First-principles data

| Compound | Symmetry | Functional | Real part of the dielectric function at 633 nm | Imaginary relative permittivity (2nk) at 633 nm |
|---|---|---|---|---|
| Ni2AsTe | P-6m2 | r²SCAN | -10 | 14 |
| tetragonal intermetallic PdAg$_{4}$Zn$_{15}$ | P4/mmm | r²SCAN | -22 | 19 |
| tetragonal iron nickel palladium nitride (Fe$_{2}$NiPdN) | P4/mmm | r²SCAN | 0.91 | 17 |
| monoclinic intermetallic La$_{2}$RhAgIn | P2$_{1}$/m | r²SCAN | 1.0 | 17 |
| rhombohedral Y$_{8}$PtSe$_{4}$S$_{3}$ | R-3m | r²SCAN | -1.5 | 6.2 |
| rhombohedral barium nickel boride (Ba$_{3}$Ni$_{7}$B$_{2}$) | R-3m | r²SCAN | 2.5 | 20 |
| cubic zirconium rhodium carbide (Zr$_{2}$Rh$_{6}$C) | Fm-3m | r²SCAN | 8.9 | 24 |
| orthorhombic intermetallic La$_{4}$Rh$_{3}$Pd | Pmm2 | r²SCAN | 3.2 | 25 |